Calculated properties

r2SCAN+rVV10 predicts that OsCd3In8Sn4As16 [I-4m2] has an energy of formation of -0.19 eV per atom. r2SCAN+rVV10 predicts that the (010) facet of CdAlSbTe [Pmn2_1] has a surface energy of 0.35 J/m².